Calculated properties

Compound & Case & Functional & Remark & Initial-state part of the Si 2p3/2 shift (relative to Si bonded to O and 3 C in gaseous SiMe3(OH), after adding the adsorbate-free surface's work function) [eV] \\
\hline
bare Cu(111) surface & Si atom (bonded to O and 3 C) of intact adsorbed SiMe3(OH), θ = 1.14 nm⁻² & r²SCAN ΔSCF on r²SCAN+rVV10 geometries & not checked against measurements & 1.38 \\